Calculated properties

Crystal & Symmetry & Case & Method & Remark & Electron effective mass [m_e] & experimental value \\
\hline
zinc-blende InP & F-43m & at 6 GPa & PBEsol+D3(BJ) & - & 0.08 & InP (zincblende, F-43m) at ambient pressure: electron mass 0.078 m_e \\
Al$_{2}$GaPSb$_{2}$ & Cm & in the unit cell of GaAl$_{2}$AsSb$_{2}$ & PBEsol & - & 0.21 & - \\
MgGeO$_{3}$ ilmenite & - & - & BLYP & - & 0.34 & - \\
zinc-blende AlP & F$\bar{4}$3m & +3% (001) biaxial strain & PBE & doubtful: the result may have an error that comes from the set-up or the analysis & 0.38 & - \\
MgZnO2 & P3m1 & - & r2SCAN & - & 0.28 & - \\
rock-salt PbSe & - & under uniaxial strain of +3.6% in the [001] direction, other dimensions fixed & PBEsol & doubtful: the gap is so narrow that the bands may be inverted & 0.11 & unstrained PbSe (Fm-3m): electron mass 0.07 m_e (300 K) \\
fluorite CaF$_{2}$ & - & +2% (111) biaxial strain & PBEsol & - & 0.54 & - \\
cubic perovskite CdCsBr$_{3}$ & Pm$\bar{3}$m & - & PBEsol & - & 0.14 & - \\